Cr2TiSe4 (Cm); r²SCAN; magnetization 0.66 T; DOS spin polarization at EF 100 %
SrCaRu2Si4 (Pm); r²SCAN; lightness (L*) 70; CIELAB a* 0.00; CIELAB b* -2; CIELAB chroma C* 2
Hf2CrRh (P4/mmm); r²SCAN; magnitude of the Cr quadrupole coupling constant 10.1 MHz; highest ν_NQR(Cr) 5.07 MHz; electric field gradient Vzz at Rh -6.57 ×10²¹ V/m²; Rh quadrupolar asymmetry parameter ηQ 0.00
RbNbO(SO4)2 (Pnma); r²SCAN; E above hull 0.0 meV/atom; cohesive energy of the solid 4.94 eV atom⁻¹; density 3.26 g/cc
TiTaGaC (P-6m2); r²SCAN; 4p orbital population per Ga atom (occupied states) 2.3; gallium 4p band centre (filled states only, Fermi level at zero) -3.09 eV; 2p orbital population per C atom (occupied states) 3.3; carbon 2p band centre (filled states only, Fermi level at zero) -4.40 eV
V6Cr5Ru (Immm); r²SCAN; ΔHf -0.10 eV atom⁻¹
CuFeI2Cl2 (P1); r2SCAN+U+rVV10; magnitude of ms(Fe) with SOC 3.72 μB
Ba4ScNb3O12 (Im-3m); r²SCAN; total magnetic moment per atom 0.03 Bohr magnetons per atom
Sc6Co2Sn (Immm); r²SCAN; average partial charge on scandium by Bader partitioning 1.17 e; average partial charge on cobalt by Bader partitioning -2.36 e; average partial charge on tin by Bader partitioning -2.29 e
Ca5Bi3 (P63/mcm); r2SCAN+rVV10; C11 91.3 GPa; C12 22.9 GPa; C13 16.4 GPa; C33 52.1 GPa; C44 21.4 GPa
RaFeCl4 (I4122); r2SCAN+U+rVV10; electron effective mass 47.00 m_0
Ti3O3N2 (Cm); r2SCAN+SOC; spin-splitting energy ΔE (VB) 0.00 meV; spin splitting ΔCB 0.00 meV
NiCm6Si2S14 (P3); r²SCAN; average partial charge on nickel by Bader partitioning 0.83 e; ⟨q_Bader⟩(Cm) 1.89 e; average partial charge on silicon by Bader partitioning 2.72 e; average partial charge on sulfur by Bader partitioning -1.26 e
CaLaRhAu (Amm2); r²SCAN; average partial charge on calcium by Bader partitioning 1.37 e; average partial charge on lanthanum by Bader partitioning 1.37 e; average partial charge on rhodium by Bader partitioning -1.37 e; average partial charge on gold by Bader partitioning -1.36 e
Ir2CuAl8 (Immm); r²SCAN; lightness (L*) 79; CIELAB a* 3; CIELAB b* -3; CIELAB chroma C* 4
BiPdIrO6 (P42nm), iridium-193 Mössbauer spectra; r²SCAN; δ(Ir) relative to metallic Ir -0.54 mm/s